Calculated properties

Q: What does rev-vdW-DF2 give for solid Ti(C14H18)(Me)2 (C14H18 has SMILES CC1=C(C)C2=C(C)C(C)=C(C)C2=C1C) (molecular crystal in the P21/c structure, primitive cell of 4 formula units)?
A: The average length of the Ti–C bonds is 2.283 angstrom, the smallest intermolecular C–H separation is 2.61 angstrom, the closest approach of hydrogen atoms in different molecules is 2.28 angstrom and the closest approach of carbon atoms in different molecules is 3.55 angstrom.

Task: estimate the rev-vdW-DF2 result for solid Ti(C8H9)(C7H7) (C8H9 has SMILES C=CCc1ccc[cH-]1, C7H7 has SMILES C1=CC=C[CH-]C=C1) (ordered P21/c representation of a disordered molecular crystal, 4-formula-unit primitive cell, hypothetically packed as in the analogous Zr compound).
Answer: average length of the Ti–C bonds 2.258 angstrom, smallest intermolecular C–H separation 2.58 angstrom, closest approach of hydrogen atoms in different molecules 2.28 angstrom and closest approach of carbon atoms in different molecules 3.58 angstrom